According to DFT (PBEsol), LiPtGaCl6 in P-31c, trigonal (remark: doubtful: a missing or small moment may come from starting with too little spin, or none) has a DOS near EF (about ±0.4 eV) of 0.433 states/eV per atom.
At the r2SCAN meta-GGA level, CoFe in Pm-3m shows a net magnetization of 2.42 Bohr magnetons per atom. Measurements on CoFe (Pm-3m) find a saturation moment per atom of 2.4 μB (nearly complete atomic order).
At the PBE+U level, NaV4Mn3O12 in P-1, triclinic shows a lattice parameter a of 6.477 angstrom, a b of 6.477 angstrom and a length of lattice vector c of 6.480 angstrom.
According to r2SCAN meta-GGA, GaAl5N5P in P3m1 (remark: doubtful: it includes the strain energy of another functional's geometry) has an E_form of -1.18 eV per atom.
At the DFT (PBEsol) level, AlGaHfMoO8 in Cm, monoclinic shows a volume of 12.2 Å³ per atom.
According to MACE-MPA-0 (machine-learned potential), Sr2CaTi2O7 in I4mm, tetragonal (shear strain of +0.75% between the [001] and [110] directions) (remark: doubtful: the cells may differ in a second way, such as a distortion that only some of them made, so their differences needn't come from the stated change) has a strain energy per atom of -0.319 meV per atom and a shear stress τ of 0.173 GPa.
At the rev-vdW-DF2 level, PbSiCSn in P3m1, trigonal (at 1 GPa) shows a volume of 20.6 Å³ per atom.
According to DFT (PBEsol), NbMo in Cmmm (+1.5% biaxial strain in the (100) plane) has a DOS near EF (about ±0.2 eV) of 0.643 states/eV per atom, an avg. Fermi velocity vF of 7.444 10⁵ m/s, a strain energy per atom of 9.061 meV per atom and a mean in-plane stress σ∥ (positive = tensile) of 6.151 GPa.